First-principles data

cubic BaO$_{3}$Zr
functional: GGA-PBEsol
computed band gap: 3.16 eV
experimental value: band gap 5.3 eV (cubic perovskite)

ZrSnPt$_{2}$S$_{8}$ (zirconium tin platinum sulfide) (#12)
functional: GFN1-xTB (tight binding)
lowest optical phonon at the zone centre (negative if imaginary): -31.04 cm⁻¹

Eu$_{3}$GaO (europium gallium oxide) (#221), +1.5% axial strain in the [111] direction
functional: GGA-PBE
net magnetic moment: 4.23 μB per atom

MgSSeZn (#156), (0001)-plane biaxial strain: +1.5%
functional: GGA-PBE
mean electron effective mass: 0.17 electron masses

Y$_{3}$Ni$_{13}$B$_{2}$ (yttrium nickel boride) (#191)
functional: GGA-PBE
largest spin moment on one atom: 0.330 μB

Br$_{2}$ClTl$_{3}$ (#187), (0001)-plane biaxial strain: -1.2%
functional: GGA-PBEsol
mean electron effective mass: 0.28 electron masses

Sn3C2Ge (P3m1)
functional: rVV10
density of states within about 0.4 eV of the Fermi level: 0.210 states/eV per atom

SnZnO$_{2}$ (tin zinc oxide) (#6), at 2 GPa
functional: DFT-LDA
computed band gap: 0.32 eV

Al$_{2}$NP (#187)
functional: rev-vdW-DF2
mean electron effective mass: 0.15 electron masses

BaMnO$_{3}$ (barium manganese oxide) (#186), (0001)-plane biaxial strain: +0.75%
functional: MACE-MPA-0 (machine-learned potential)
energy relative to the unstrained cell: 0.924 meV/atom
mean in-plane stress, positive in tension: 1.326 GPa

wurtzite Si$_{0.5}$Ge$_{0.5}$
functional: DFT-LDA
volume: 20.6 Å³ per atom

Fe2CoNi (P4mm), +1.5% uniaxial strain along [100]
functional: MACE-MPA-0 (machine-learned potential)
energy relative to the unstrained cell: 0.925 meV/atom
uniaxial stress, positive in tension: 1.492 GPa